With PBEsol, we obtain for Ca-alloyed SrTiO$_{3}$ perovskite with 4 Ca on the Sr sublattice per 8 formula units (one quasi-random cell, (110) film at 0% biaxial strain, space group Pm) (remark: not checked against measurements; the perovskite cell's tilts and polarity may come from its cation order; for one orientation of the dopants) a total-energy difference (strained minus stress-free cell) of 2.6 meV per formula unit.
Calculations on the rutile polymorph of TiO$_{2}$ (film orientation: (001), strain: 25% of the misfit to MoO$_{2}$, space group: I212121) with r2SCAN+rVV10 (remark: not checked against measurements; its symmetry isn't settled) yield a total-energy difference (strained minus stress-free cell) of 14.8 meV per formula unit, an average in-plane normal stress (positive in tension) of 4.8 GPa and a biaxial strain ε (ε > 0 for tension) of 1.44 %.
With r2SCAN+rVV10, we obtain for perovskite LaScO3 ((110) film at -2% biaxial strain, space group Pnma) (remark: not checked against measurements) a total-energy difference (strained minus stress-free cell) of 30.3 meV per formula unit and an average in-plane normal stress (positive in tension) of -4.8 GPa.
With PBEsol, we obtain for perovskite CaHfO3 ((001) film at +2% biaxial strain, space group P21/m) (remark: not checked against measurements) a total-energy difference (strained minus stress-free cell) of 53.4 meV per formula unit and an average in-plane normal stress (positive in tension) of 6.6 GPa.
Calculations on the rutile polymorph of TiO$_{2}$ ((100) film strained 50% of the way to the lattice of RhO2, space group Pnn2) with PBEsol (remark: not checked against measurements) yield a total-energy difference (strained minus stress-free cell) of 18.8 meV per formula unit, an average in-plane normal stress (positive in tension) of 2.9 GPa, an in-plane strain imposed via the basal lattice parameter (positive = tensile) of -1.37 % and an in-plane strain imposed via lattice parameter c (positive = tensile) of 2.39 %.
Calculations on SrTiO$_{3}$ perovskite ((110) film, 0% epitaxial strain, Cm phase) with LDA (remark: not checked against measurements; its symmetry isn't settled) yield a total-energy difference (strained minus stress-free cell) of 0.4 meV per formula unit and an average in-plane normal stress (positive in tension) of 0.2 GPa.
Calculations on Ba-alloyed SrTiO$_{3}$ perovskite with 1 Ba on the Sr sublattice per 4 formula units (film with +2% biaxial strain in the (110) plane, Pm symmetry) with PBEsol (remark: not checked against measurements; for one orientation of the dopants) yield a total-energy difference (strained minus stress-free cell) of 40.9 meV per formula unit and an average in-plane normal stress (positive in tension) of 5.2 GPa.
With LDA, we obtain for a SrTiO$_{3}$-based perovskite alloy with 1 La on the Sr sublattice and 1 Al on the Ti sublattice per 4 formula units (lowest arrangement found, (110) film at -2% biaxial strain, space group Pm) (remark: not checked against measurements; for one orientation of the dopants) a total-energy difference (strained minus stress-free cell) of 66.9 meV per formula unit and an average in-plane normal stress (positive in tension) of -8.2 GPa.
With r2SCAN+rVV10, we obtain for rutile TiO$_{2}$ with 2 Ti replaced by Sc and 1 oxygen vacancy in a supercell of 8 formula units (most stable configuration found, (101)-oriented film pseudomorphic on RuO$_{2}$, P1 symmetry) (remark: not checked against measurements) a total-energy difference (strained minus stress-free cell) of 50.3 meV per formula unit, an average in-plane normal stress (positive in tension) of -9.1 GPa, an in-plane strain imposed via the basal lattice parameter (positive = tensile) of -3.69 % and an in-plane strain imposed via lattice parameter c (positive = tensile) of 1.68 %.
Calculations on rutile TiO2 ((111) film at +3% biaxial strain, space group Cc) with PBEsol (remark: not checked against measurements) yield a total-energy difference (strained minus stress-free cell) of 54.3 meV per formula unit and an average in-plane normal stress (positive in tension) of 8.3 GPa.
With PBEsol, we obtain for NaCl-type MgO with 2 Be substituted for Mg per 16 formula units ((001) epilayer at +2% biaxial strain, single SQS cell of P1 symmetry) (remark: not checked against measurements) a total-energy difference (strained minus stress-free cell) of 10.7 meV per formula unit and an average in-plane normal stress (positive in tension) of 4.5 GPa.
With PBEsol, we obtain for a SrTiO$_{3}$-based perovskite alloy with 1 La on the Sr sublattice and 1 Al on the Ti sublattice per 4 formula units (most stable configuration found, (001)-oriented film pseudomorphic on SrRuO$_{3}$, P1 symmetry) (remark: not checked against measurements; for one orientation of the dopants) a total-energy difference (strained minus stress-free cell) of 18.1 meV per formula unit, an average in-plane normal stress (positive in tension) of 3.6 GPa and a biaxial strain ε (ε > 0 for tension) of 1.04 %.
Calculations on rutile TiO$_{2}$ with 2 Ti replaced by Sc and 1 oxygen vacancy in a supercell of 8 formula units (most energetically favorable configuration examined, (110) film with +2% biaxial misfit strain, symmetry Cm) with PBEsol (remark: not checked against measurements; for one orientation of the dopants) yield a total-energy difference (strained minus stress-free cell) of 38.0 meV per formula unit and an average in-plane normal stress (positive in tension) of 8.9 GPa.
With PBEsol, we obtain for rutile TiO2 with 2 Al for Ti and 1 O vacancy in 8 formula units (lowest arrangement found, (100) film at -2% biaxial strain, space group P1) (remark: not checked against measurements) a total-energy difference (strained minus stress-free cell) of 21.7 meV per formula unit and an average in-plane normal stress (positive in tension) of -5.7 GPa.
Calculations on perovskite BaTiO3 ((001) film at 0% biaxial strain, space group R3m) with r2SCAN+rVV10 (remark: not checked against measurements) yield a total-energy difference (strained minus stress-free cell) of 0.1 meV per formula unit and an average in-plane normal stress (positive in tension) of 0.0 GPa.
With r2SCAN+rVV10, we obtain for the Ruddlesden-Popper phase Ba$_{2}$ZrO$_{4}$ (epitaxial (001) film, -2% in-plane biaxial strain, I4/mmm symmetry) (remark: not checked against measurements) a total-energy difference (strained minus stress-free cell) of 78.4 meV per formula unit and an average in-plane normal stress (positive in tension) of -5.6 GPa.
With PBEsol, we obtain for Ruddlesden-Popper Sr2TiO4 ((001) film at -0.5% biaxial strain, space group I4/mmm) (remark: not checked against measurements) a total-energy difference (strained minus stress-free cell) of 4.1 meV per formula unit and an average in-plane normal stress (positive in tension) of -1.4 GPa.
Calculations on anatase TiO2 with 1 Si for Ti in 8 formula units ((001) film at 0% biaxial strain, space group P-42m) with LDA (remark: not checked against measurements) yield a total-energy difference (strained minus stress-free cell) of 0.0 meV per formula unit and an average in-plane normal stress (positive in tension) of 0.0 GPa.
With r2SCAN+rVV10, we obtain for Ruddlesden-Popper Sr4Ti3O10 ((001) film clamped to the lattice of SrMoO3, space group Aea2) (remark: not checked against measurements; its symmetry isn't settled) a total-energy difference (strained minus stress-free cell) of 116.0 meV per formula unit, an average in-plane normal stress (positive in tension) of 4.4 GPa and a biaxial strain ε (ε > 0 for tension) of 1.74 %.
With PBEsol, we obtain for the Ruddlesden-Popper phase Ca$_{2}$TiO$_{4}$ ((001) film, ε$_{biaxial}$ = -2%, SG Pbca) (remark: not checked against measurements) a total-energy difference (strained minus stress-free cell) of 29.7 meV per formula unit and an average in-plane normal stress (positive in tension) of -2.5 GPa.
Calculations on perovskite SrSnO3 ((001) film at +3% biaxial strain, space group Pnma) with r2SCAN+rVV10 (remark: not checked against measurements) yield a total-energy difference (strained minus stress-free cell) of 104.0 meV per formula unit and an average in-plane normal stress (positive in tension) of 8.3 GPa.
Calculations on rutile TiO2 with 1 Al for Ti and 1 F for O in 8 formula units (lowest arrangement found, (110) film clamped to the lattice of RuO2, space group Cm) with r2SCAN+rVV10 (remark: not checked against measurements) yield a total-energy difference (strained minus stress-free cell) of 94.1 meV per formula unit, an average in-plane normal stress (positive in tension) of 6.2 GPa, an in-plane strain imposed via the basal lattice parameter (positive = tensile) of -2.29 % and an in-plane strain imposed via lattice parameter c (positive = tensile) of 5.54 %.
With r2SCAN+rVV10, we obtain for rutile TiO2 with 1 Hf for Ti in 8 formula units ((110) film clamped to the lattice of MoO2, space group Cm) (remark: not checked against measurements; for one orientation of the dopants) a total-energy difference (strained minus stress-free cell) of 229.3 meV per formula unit, an average in-plane normal stress (positive in tension) of -13.2 GPa, an in-plane strain imposed via the basal lattice parameter (positive = tensile) of 4.92 % and an in-plane strain imposed via lattice parameter c (positive = tensile) of -6.90 %.
Calculations on TiO$_{2}$ in the anatase structure ((001) epi layer, fully strained to SrRuO$_{3}$, sp. gr. P41212) with r2SCAN+rVV10 (remark: not checked against measurements) yield a total-energy difference (strained minus stress-free cell) of 79.5 meV per formula unit, an average in-plane normal stress (positive in tension) of 9.1 GPa and a biaxial strain ε (ε > 0 for tension) of 3.57 %.